crystal  space group  method  shortest H–O distance [Å]  shortest H–C distance [Å]  shortest C–O distance [Å]  nearest-neighbour spacing d(C–C) [Å]  shortest Zn–O distance [Å]
C$_{14}$H$_{14}$O$_7$Zn  P2$_1$  r2SCAN+rVV10  0.98  1.08  1.25  1.37  1.94